Relaxed structures from a DFT study of the reaction H2O → OH* + H* (dissociative adsorption) on bare TiN(100)

They can include metastable forms and reference structures, such as a clean host or a free molecule. Learned potentials proposed many of the starting structures, and made any amorphous part.

A slab (H2N52OTi52), relaxed in r2SCAN+rVV10 with the first 52 atoms held:
107
Lattice="10.77 0 0 0 10.77 0 0 0 22.5" pbc="T T F"
N 0 0 6
Ti 2.071 0.414 6
N 4.142 0.828 6
Ti 6.213 1.243 6
N 8.285 1.657 6
Ti 10.356 2.071 6
N 1.657 2.485 6
Ti 3.728 2.9 6
N 5.799 3.314 6
Ti 7.87 3.728 6
N 9.941 4.142 6
Ti 1.243 4.557 6
N 3.314 4.971 6
Ti 5.385 5.385 6
N 7.456 5.799 6
Ti 9.527 6.213 6
N 0.828 6.628 6
Ti 2.9 7.042 6
N 4.971 7.456 6
Ti 7.042 7.87 6
N 9.113 8.285 6
Ti 0.414 8.699 6
N 2.485 9.113 6
Ti 4.557 9.527 6
N 6.628 9.941 6
Ti 8.699 10.356 6
Ti 0 0 8.112
N 2.071 0.414 8.112
Ti 4.142 0.828 8.112
N 6.213 1.243 8.112
Ti 8.285 1.657 8.112
N 10.356 2.071 8.112
Ti 1.657 2.485 8.112
N 3.728 2.9 8.112
Ti 5.799 3.314 8.112
N 7.87 3.728 8.112
Ti 9.941 4.142 8.112
N 1.243 4.557 8.112
Ti 3.314 4.971 8.112
N 5.385 5.385 8.112
Ti 7.456 5.799 8.112
N 9.527 6.213 8.112
Ti 0.828 6.628 8.112
N 2.9 7.042 8.112
Ti 4.971 7.456 8.112
N 7.042 7.87 8.112
Ti 9.113 8.285 8.112
N 0.414 8.699 8.112
Ti 2.485 9.113 8.112
N 4.557 9.527 8.112
Ti 6.628 9.941 8.112
N 8.699 10.356 8.112
N 0 0 10.241
Ti 2.069 0.43 10.233
N 4.141 0.829 10.242
Ti 6.21 1.242 10.224
N 8.287 1.659 10.244
Ti 10.37 2.073 10.239
N 1.657 2.486 10.24
Ti 3.714 2.897 10.233
N 5.797 3.313 10.242
Ti 7.872 3.728 10.224
N 9.943 4.142 10.24
Ti 1.247 4.543 10.238
N 3.315 4.97 10.241
Ti 5.387 5.385 10.226
N 7.457 5.799 10.24
Ti 9.528 6.214 10.226
N 0.829 6.624 10.245
Ti 2.899 7.041 10.224
N 4.97 7.456 10.24
Ti 7.041 7.871 10.225
N 9.113 8.285 10.24
Ti 0.415 8.7 10.223
N 2.485 9.117 10.242
Ti 4.556 9.528 10.225
N 6.627 9.942 10.24
Ti 8.697 10.357 10.225
Ti 4.148 0.826 12.238
Ti 8.277 1.657 12.237
Ti 5.798 3.314 12.236
Ti 9.933 4.15 12.231
Ti 3.321 4.977 12.233
Ti 7.452 5.8 12.236
Ti 0.828 6.638 12.237
Ti 4.971 7.46 12.236
Ti 9.11 8.281 12.236
Ti 2.487 9.116 12.235
Ti 6.629 9.941 12.236
Ti 10.766 10.758 12.233
Ti 1.674 2.472 12.3
N 2.073 0.404 12.386
N 6.215 1.242 12.393
N 10.344 2.067 12.402
N 3.739 2.903 12.385
N 7.87 3.73 12.392
N 1.242 4.568 12.403
N 5.385 5.387 12.391
N 9.525 6.214 12.393
N 2.901 7.044 12.391
N 7.041 7.871 12.392
N 0.413 8.698 12.394
N 4.557 9.527 12.391
N 8.697 10.354 12.391
O 1.508 2.592 14.576
H 1.43 3.557 14.626
H 0.597 2.273 14.652

A slab (H2N52OTi52), relaxed in r2SCAN+rVV10 with the first 52 atoms held:
107
Lattice="10.77 0 0 0 10.77 0 0 0 22.5" pbc="T T F"
N 0 0 6
Ti 2.071 0.414 6
N 4.142 0.828 6
Ti 6.214 1.243 6
N 8.285 1.657 6
Ti 10.356 2.071 6
N 1.657 2.485 6
Ti 3.728 2.9 6
N 5.799 3.314 6
Ti 7.87 3.728 6
N 9.942 4.142 6
Ti 1.243 4.557 6
N 3.314 4.971 6
Ti 5.385 5.385 6
N 7.456 5.799 6
Ti 9.527 6.214 6
N 0.828 6.628 6
Ti 2.9 7.042 6
N 4.971 7.456 6
Ti 7.042 7.87 6
N 9.113 8.285 6
Ti 0.414 8.699 6
N 2.485 9.113 6
Ti 4.557 9.527 6
N 6.628 9.942 6
Ti 8.699 10.356 6
Ti 0 0 8.112
N 2.071 0.414 8.112
Ti 4.142 0.828 8.112
N 6.214 1.243 8.112
Ti 8.285 1.657 8.112
N 10.356 2.071 8.112
Ti 1.657 2.485 8.112
N 3.728 2.9 8.112
Ti 5.799 3.314 8.112
N 7.87 3.728 8.112
Ti 9.942 4.142 8.112
N 1.243 4.557 8.112
Ti 3.314 4.971 8.112
N 5.385 5.385 8.112
Ti 7.456 5.799 8.112
N 9.527 6.214 8.112
Ti 0.828 6.628 8.112
N 2.9 7.042 8.112
Ti 4.971 7.456 8.112
N 7.042 7.87 8.112
Ti 9.113 8.285 8.112
N 0.414 8.699 8.112
Ti 2.485 9.113 8.112
N 4.557 9.527 8.112
Ti 6.628 9.942 8.112
N 8.699 10.356 8.112
N 0 0 10.24
Ti 2.071 0.415 10.225
N 4.142 0.829 10.242
Ti 6.21 1.256 10.233
N 8.284 1.658 10.24
Ti 10.354 2.071 10.224
N 1.66 2.486 10.241
Ti 3.742 2.901 10.233
N 5.799 3.314 10.24
Ti 7.856 3.726 10.237
N 9.939 4.141 10.244
Ti 1.246 4.556 10.223
N 3.315 4.971 10.24
Ti 5.388 5.371 10.238
N 7.457 5.798 10.24
Ti 9.528 6.213 10.226
N 0.829 6.627 10.24
Ti 2.9 7.043 10.226
N 4.971 7.453 10.244
Ti 7.041 7.868 10.223
N 9.113 8.285 10.239
Ti 0.415 8.699 10.225
N 2.486 9.114 10.24
Ti 4.557 9.53 10.223
N 6.628 9.944 10.241
Ti 8.699 10.356 10.225
Ti 4.141 0.823 12.238
Ti 8.291 1.651 12.232
Ti 1.659 2.483 12.235
Ti 9.95 4.144 12.237
Ti 3.303 4.974 12.233
Ti 7.463 5.808 12.231
Ti 0.826 6.631 12.235
Ti 4.97 7.464 12.237
Ti 9.114 8.287 12.235
Ti 2.485 9.113 12.235
Ti 6.628 9.943 12.235
Ti 0.003 10.769 12.235
Ti 5.787 3.296 12.3
N 2.07 0.414 12.39
N 6.217 1.232 12.386
N 10.358 2.07 12.39
N 3.718 2.898 12.385
N 7.882 3.729 12.402
N 1.242 4.558 12.392
N 5.381 5.397 12.403
N 9.528 6.215 12.392
N 2.898 7.044 12.391
N 7.043 7.872 12.391
N 0.415 8.7 12.392
N 4.556 9.526 12.392
N 8.701 10.355 12.39
O 5.897 3.471 14.576
H 6.861 3.532 14.647
H 5.593 4.389 14.631

A slab (H2N52OTi52), relaxed in r2SCAN+rVV10 with the first 52 atoms held:
107
Lattice="10.77 0 0 0 10.77 0 0 0 22.5" pbc="T T F"
N 0 0 6
Ti 2.071 0.414 6
N 4.142 0.828 6
Ti 6.213 1.243 6
N 8.285 1.657 6
Ti 10.356 2.071 6
N 1.657 2.485 6
Ti 3.728 2.9 6
N 5.799 3.314 6
Ti 7.87 3.728 6
N 9.941 4.142 6
Ti 1.243 4.557 6
N 3.314 4.971 6
Ti 5.385 5.385 6
N 7.456 5.799 6
Ti 9.527 6.213 6
N 0.828 6.628 6
Ti 2.9 7.042 6
N 4.971 7.456 6
Ti 7.042 7.87 6
N 9.113 8.285 6
Ti 0.414 8.699 6
N 2.485 9.113 6
Ti 4.557 9.527 6
N 6.628 9.941 6
Ti 8.699 10.356 6
Ti 0 0 8.112
N 2.071 0.414 8.112
Ti 4.142 0.828 8.112
N 6.213 1.243 8.112
Ti 8.285 1.657 8.112
N 10.356 2.071 8.112
Ti 1.657 2.485 8.112
N 3.728 2.9 8.112
Ti 5.799 3.314 8.112
N 7.87 3.728 8.112
Ti 9.941 4.142 8.112
N 1.243 4.557 8.112
Ti 3.314 4.971 8.112
N 5.385 5.385 8.112
Ti 7.456 5.799 8.112
N 9.527 6.213 8.112
Ti 0.828 6.628 8.112
N 2.9 7.042 8.112
Ti 4.971 7.456 8.112
N 7.042 7.87 8.112
Ti 9.113 8.285 8.112
N 0.414 8.699 8.112
Ti 2.485 9.113 8.112
N 4.557 9.527 8.112
Ti 6.628 9.941 8.112
N 8.699 10.356 8.112
N -0.001 0.002 10.234
Ti 2.066 0.417 10.217
N 4.14 0.828 10.239
Ti 6.21 1.26 10.213
N 8.285 1.658 10.238
Ti 10.353 2.07 10.218
N 1.662 2.488 10.239
Ti 3.757 2.909 10.232
Ti 7.838 3.725 10.228
N 9.938 4.141 10.239
Ti 1.252 4.558 10.229
N 3.317 4.972 10.24
Ti 5.39 5.366 10.22
N 7.456 5.798 10.241
Ti 9.523 6.213 10.229
N 0.827 6.629 10.236
Ti 2.906 7.041 10.229
N 4.973 7.451 10.24
Ti 7.039 7.865 10.229
N 9.113 8.286 10.236
Ti 0.415 8.701 10.218
N 2.485 9.115 10.236
Ti 4.558 9.525 10.229
N 6.628 9.947 10.236
Ti 8.701 10.357 10.218
N 5.798 3.313 10.287
Ti 0 0 12.231
Ti 4.122 0.804 12.231
Ti 8.313 1.656 12.232
Ti 1.645 2.468 12.229
Ti 9.965 4.134 12.23
Ti 3.22 4.966 12.228
Ti 7.547 5.82 12.229
Ti 0.807 6.638 12.233
Ti 4.958 7.557 12.229
Ti 9.116 8.303 12.231
Ti 2.468 9.117 12.231
Ti 6.641 9.955 12.227
N 2.065 0.414 12.388
N 6.222 1.223 12.377
N 10.357 2.067 12.388
N 3.715 2.894 12.365
N 7.883 3.73 12.354
N 1.239 4.553 12.402
N 9.532 6.218 12.402
N 2.895 7.047 12.388
N 7.045 7.877 12.391
N 0.413 8.704 12.388
N 4.55 9.537 12.405
N 8.706 10.355 12.386
Ti 5.83 3.17 12.496
N 5.374 5.452 12.484
H 5.419 5.196 13.485
O 5.802 3.463 14.39
H 5.094 3.068 14.905

A slab (H2N52OTi52), relaxed in r2SCAN+rVV10 with the first 52 atoms held:
107
Lattice="10.77 0 0 0 10.77 0 0 0 22.5" pbc="T T F"
N 0 0 6
Ti 2.071 0.414 6
N 4.142 0.828 6
Ti 6.213 1.243 6
N 8.285 1.657 6
Ti 10.356 2.071 6
N 1.657 2.485 6
Ti 3.728 2.9 6
N 5.799 3.314 6
Ti 7.87 3.728 6
N 9.941 4.142 6
Ti 1.243 4.557 6
N 3.314 4.971 6
Ti 5.385 5.385 6
N 7.456 5.799 6
Ti 9.527 6.213 6
N 0.828 6.628 6
Ti 2.9 7.042 6
N 4.971 7.456 6
Ti 7.042 7.87 6
N 9.113 8.285 6
Ti 0.414 8.699 6
N 2.485 9.113 6
Ti 4.557 9.527 6
N 6.628 9.941 6
Ti 8.699 10.356 6
Ti 0 0 8.112
N 2.071 0.414 8.112
Ti 4.142 0.828 8.112
N 6.213 1.243 8.112
Ti 8.285 1.657 8.112
N 10.356 2.071 8.112
Ti 1.657 2.485 8.112
N 3.728 2.9 8.112
Ti 5.799 3.314 8.112
N 7.87 3.728 8.112
Ti 9.941 4.142 8.112
N 1.243 4.557 8.112
Ti 3.314 4.971 8.112
N 5.385 5.385 8.112
Ti 7.456 5.799 8.112
N 9.527 6.213 8.112
Ti 0.828 6.628 8.112
N 2.9 7.042 8.112
Ti 4.971 7.456 8.112
N 7.042 7.87 8.112
Ti 9.113 8.285 8.112
N 0.414 8.699 8.112
Ti 2.485 9.113 8.112
N 4.557 9.527 8.112
Ti 6.628 9.941 8.112
N 8.699 10.356 8.112
N 10.768 0.001 10.234
Ti 2.068 0.414 10.219
N 4.141 0.828 10.239
Ti 6.209 1.268 10.227
N 8.285 1.657 10.237
Ti 10.352 2.07 10.217
N 1.662 2.486 10.237
Ti 3.754 2.91 10.221
Ti 7.841 3.726 10.221
N 9.939 4.142 10.238
Ti 1.253 4.557 10.229
N 3.317 4.973 10.24
Ti 5.389 5.362 10.218
N 7.454 5.797 10.241
Ti 9.521 6.214 10.231
N 0.828 6.629 10.236
Ti 2.908 7.041 10.227
N 4.974 7.45 10.241
Ti 7.039 7.864 10.229
N 9.112 8.285 10.236
Ti 0.414 8.702 10.218
N 2.485 9.113 10.236
Ti 4.558 9.524 10.229
N 6.627 9.948 10.237
Ti 8.699 10.355 10.217
N 5.798 3.315 10.287
Ti 4.119 0.806 12.231
Ti 8.314 1.658 12.23
Ti 1.644 2.467 12.226
Ti 9.971 4.135 12.228
Ti 3.221 4.959 12.229
Ti 7.548 5.811 12.231
Ti 0.808 6.638 12.233
Ti 4.959 7.554 12.229
Ti 9.114 8.302 12.231
Ti 2.468 9.115 12.231
Ti 6.639 9.959 12.228
Ti 0 10.769 12.23
N 3.71 2.892 12.337
N 7.891 3.729 12.334
N 2.065 0.413 12.388
N 6.219 1.229 12.408
N 10.356 2.066 12.388
N 1.241 4.552 12.404
N 9.532 6.216 12.403
N 2.896 7.046 12.387
N 7.044 7.875 12.39
N 0.413 8.703 12.388
N 4.55 9.535 12.404
N 8.705 10.355 12.385
Ti 5.82 3.18 12.51
N 5.375 5.438 12.52
H 5.4 5.26 13.535
O 5.773 3.467 14.392
H 5.795 2.747 15.026

A slab (H2N52OTi52), relaxed in r2SCAN+rVV10 with the first 52 atoms held:
107
Lattice="10.77 0 0 0 10.77 0 0 0 22.5" pbc="T T F"
N 0 0 6
Ti 2.071 0.414 6
N 4.142 0.828 6
Ti 6.214 1.243 6
N 8.285 1.657 6
Ti 10.356 2.071 6
N 1.657 2.485 6
Ti 3.728 2.9 6
N 5.799 3.314 6
Ti 7.87 3.728 6
N 9.942 4.142 6
Ti 1.243 4.557 6
N 3.314 4.971 6
Ti 5.385 5.385 6
N 7.456 5.799 6
Ti 9.527 6.214 6
N 0.828 6.628 6
Ti 2.9 7.042 6
N 4.971 7.456 6
Ti 7.042 7.87 6
N 9.113 8.285 6
Ti 0.414 8.699 6
N 2.485 9.113 6
Ti 4.557 9.527 6
N 6.628 9.942 6
Ti 8.699 10.356 6
Ti 0 0 8.112
N 2.071 0.414 8.112
Ti 4.142 0.828 8.112
N 6.214 1.243 8.112
Ti 8.285 1.657 8.112
N 10.356 2.071 8.112
Ti 1.657 2.485 8.112
N 3.728 2.9 8.112
Ti 5.799 3.314 8.112
N 7.87 3.728 8.112
Ti 9.942 4.142 8.112
N 1.243 4.557 8.112
Ti 3.314 4.971 8.112
N 5.385 5.385 8.112
Ti 7.456 5.799 8.112
N 9.527 6.214 8.112
Ti 0.828 6.628 8.112
N 2.9 7.042 8.112
Ti 4.971 7.456 8.112
N 7.042 7.87 8.112
Ti 9.113 8.285 8.112
N 0.414 8.699 8.112
Ti 2.485 9.113 8.112
N 4.557 9.527 8.112
Ti 6.628 9.942 8.112
N 8.699 10.356 8.112
N -0.001 0.006 10.242
Ti 2.064 0.444 10.222
N 4.141 0.829 10.242
Ti 6.21 1.246 10.229
N 8.292 1.662 10.248
Ti 10.381 2.103 10.232
Ti 3.692 2.894 10.219
N 5.798 3.314 10.245
Ti 7.902 3.733 10.228
N 9.942 4.142 10.24
Ti 1.222 4.521 10.232
N 3.309 4.967 10.243
Ti 5.392 5.382 10.229
N 7.46 5.798 10.244
Ti 9.535 6.188 10.23
N 0.829 6.619 10.248
Ti 2.897 7.034 10.23
N 4.971 7.453 10.24
Ti 7.044 7.871 10.229
N 9.116 8.283 10.241
Ti 0.416 8.698 10.228
N 2.483 9.118 10.243
Ti 4.555 9.525 10.229
N 6.628 9.943 10.24
Ti 8.7 10.365 10.228
N 1.656 2.485 10.266
Ti 4.142 0.831 12.235
Ti 8.276 1.657 12.242
Ti 5.806 3.317 12.23
Ti 3.314 4.967 12.234
Ti 7.458 5.799 12.243
Ti 0.826 6.637 12.241
Ti 4.971 7.452 12.237
Ti 9.115 8.289 12.234
Ti 2.487 9.102 12.234
Ti 6.63 9.943 12.237
Ti 0.002 10.768 12.234
N 10.351 2.058 12.332
N 1.252 4.567 12.333
N 2.075 0.407 12.353
N 6.213 1.244 12.389
N 3.735 2.899 12.352
N 7.86 3.725 12.366
Ti 9.937 4.148 12.434
N 5.386 5.383 12.388
N 9.526 6.225 12.365
N 2.901 7.04 12.39
N 7.043 7.872 12.389
N 0.416 8.699 12.39
N 4.556 9.526 12.387
N 8.699 10.358 12.388
Ti 1.663 2.479 12.618
H 9.999 4.105 14.213
O 1.583 2.538 14.441
H 0.814 3.049 14.75
